Computed values

| formula | space group | system | method | displacement of the Al atom from the lattice site (charge +1) [Å] |
|---|---|---|---|---|
| tetragonal ZrSiO₄ (zirconium silicate) | I4₁/amd | aluminum-for-silicon substitution | DD-RSH-CAM | 0.26 |